Crystal & Symmetry & Method & Theoretical smallest valence-to-conduction band separation at the same k-point [eV] & Mass per unit volume [g/cm3] & E_compound − E_competing phases [meV per atom] \\
\hline
rhombohedral BaCdOTe & R3m, rhombohedral & HSE06+D3 & 2.59 & 6.04 & -45 \\